Calculated properties

1. AlIn2N3 (space group Cmc21, #36): HSE06+D3(BJ) (remark: doubtful: it includes the strain energy of another functional's geometry) mixing energy relative to AlN and InN in the P63mc structure 7.161 meV atom⁻¹